Calculated properties

monoclinic hafnium dioxide (P21/c), (W_Hf + O_i) complex, charge +1, spin 1/2, about C1 symmetry, nucleus: O with 1 O at 2.03 Å and 3 Hf at 2.09 to 2.19 Å, 2.03 Å from the atom with the most spin | PBEsol on HSE06 geometries (remark: this charge is never the stable one) | ¹⁷O isotropic hyperfine coupling constant: -32.2 MHz | anisotropic part b of the ¹⁷O hyperfine interaction (A∥ = a_iso + 2b): -63.4 MHz | C_Q(¹⁷O): -3.89 MHz | local spin population from Voronoi analysis: 0.391 electrons
Hf diffusion along the Σ11 (113)[1-10] symmetric tilt grain boundary in fcc Rh | PBEsol (remark: the same calculation in r2SCAN missed its lab check) | migration energy of the Hf–vacancy pair on Rh sites along [1-10]: 1.58 eV | migration energy of the Hf–vacancy pair on Rh sites along [33-2]: 2.45 eV
titanium silicocarbide (Ti3SiC2) (P63/mmc), vacancy-mediated migration of iron, substitutional on the Si site, paired with V_Si | r²SCAN | Q_Bader(Fe), lowest-energy state: -0.56 e | μ(Fe) in the lowest-energy state: 2.63 μB | ground-state relaxation volume: 2.6 Å^3 | shortest Fe–Ti interatomic distance in the most stable configuration: 2.73 Å | shortest Fe–Si interatomic distance in the most stable configuration: 2.78 Å
bare θ-TaN(0001), ending in Ta, S atom (bonded to 3 Ta of the surface) of reacted EtSH (split into C2H5 (on Ta), S (on Ta) and H (on Ta)), surface coverage 1.12 nm⁻² | PBEsol ΔSCF on r²SCAN+rVV10 geometries (remark: not checked against measurements; the surface is metastable, as it has a lower form; other products may be lower) | core-level S 2p3/2 binding-energy shift (relative to S bonded to H and C in gaseous EtSH, after adding the adsorbate-free surface's work function): -2.38 eV
cubic Y2O3 (Ia-3), N on O's site next to N on O's site, charge +3, spin 1/2, about C1 symmetry | DD-PBE0 on HSE06 geometries | spin population summed over all N atoms: 0.87 electrons | spin population summed over all O atoms: 0.06 electrons | spin population summed over all Y atoms: 0.08 electrons
OH⁻-mediated scission of the Si–Sb bond in SiF3–SbH2 in water (Si:Sb cluster model), 3 additional explicit water molecules, 1 M etchant, associative mechanism | ωB97M-V/SMD//B3LYP-D4 (remark: this method missed its lab check) | ΔE_elec of the reactant complex vs. separated reactants: -19.1 kJ mol⁻¹ | electronic energy of the first intermediate (adduct) relative to the separated reactants: -143.4 kJ mol⁻¹ | ΔE(TS2, Si–Sb cleavage) relative to separated reactants: -103.4 kJ mol⁻¹ | INT2 electronic energy relative to infinitely separated reactants (bond broken, new substituent on the central atom): -118.2 kJ mol⁻¹ | third-step (H transfer) transition-state electronic energy relative to the reactants at infinite separation: -104.6 kJ mol⁻¹ | electronic energy of the third intermediate relative to the separated reactants, with the bond broken and a new group on the center: -100.9 kJ mol⁻¹
4H-SiC(0001) with one Si–OH bond at every outermost Si atom, band of the rock of CH3 bonded to N (mixed with the antisymmetric N-C stretch of CH3 bonded to N; the lower in wavenumber of 2 such; 9 modes per cell) at the reacting site after the step O-H* + Hf(NMe2)4 → O-Hf(NMe2)3* + HNMe2, simulation cell of 1.0 nm² | r²SCAN+rVV10 (remark: an idealized termination; the product may have lower forms) | intensity-weighted centroid of the harmonic frequencies: 1116 cm^-1 | harmonic band position after H → D exchange: 874 cm^-1
gas-phase dissociative ionization e⁻ + ScEt2(OH) → ScEt(OH) + C2H5⁺ + 2 e⁻ | B2GP-PLYP-D3(BJ)//ωB97X-D3(BJ) (remark: not checked against measurements) | reaction threshold energy from thermochemistry at 0 K: 10.87 eV